Calculated properties

At the r²SCAN+D3(BJ)+SOC level, the (010) surface plane of MoWGeSi3 [No. 63] (thickness t = 7.9 Å) shows a surface energy of 2.62 J/m2.
At the r²SCAN level, TiNbTa8Mo2 [P-1] shows a density of states within about 0.4 eV of the Fermi level of 1.050 states/eV per atom and an energy of mixing from NbTa4Mo and TiTa4Mo in the C2/m structure of 1.363 meV/atom.
At the r²SCAN level, a neutral Ti vacancy (site 1 of 2) in Ti3SiO8 [P2/m] (48-atom cell, from the pure elements) shows a formation energy of 15.08 eV.
According to HSE, Ta on the W site in ordered W0.5Mo0.5Ni [No. 123] (1 in every 8 substituted) has a density of states within about 0.4 eV of the Fermi level of 0.628 states/eV per atom.
At the EAM (force field) level, Cu3Co3Ta2 [No. 8] shows a volume of 12.4 Å³/atom.
According to r²SCAN+D3(BJ), PdPt3S8 [No. 166] has a mean electron effective mass of 0.37 m_e.
According to SG4, S on the Te site in Sc7Te [No. 63] (1 in every 4 substituted) has a density of states within about 0.4 eV of the Fermi level of 1.353 states/eV per atom.
At the r²SCAN level, Co2MoTi3SiGe2 [No. 6] shows a formation energy of -0.58 eV/atom.
At the r²SCAN+rVV10 level, Ca2ScIn3O8 [Cm] (remark: doubtful: it includes the strain energy of another functional's geometry) shows a formation energy of -2.67 eV/atom.
At the PBEsol+DMFT level, V2ScB6 [No. 191] shows a theoretical band gap of 0.00 eV.
At the r²SCAN+D3(BJ) level, a neutral Tl-on-Ba antisite in Ba2TlNbO6 [R-3] (30-atom cell, from the pure elements) shows a formation energy of 6.45 eV.
According to LDA, CdBeSe2 [No. 122] has a theoretical band gap of 1.60 eV.